Within PBE, IrRu$_3$O$_8$ (space group Cmmm, no. 65) is found to have a cell volume per atom of 10.7 A^3/atom.

Ca$_2$CrO$_4$ (space group I4/mmm, no. 139) (+3% (001) biaxial strain) was studied in PBE, where its lattice parameter a equals 3.826 Å, its lattice parameter c equals 11.81 Å, its density ρ equals 3.768 g/cm³, its avg. NN distance r$_{NN}$ equals 2.018 Å, its minimum first-shell distance around Ca equals 2.252 Å and its maximum first-shell bond length around calcium equals 2.252 Å.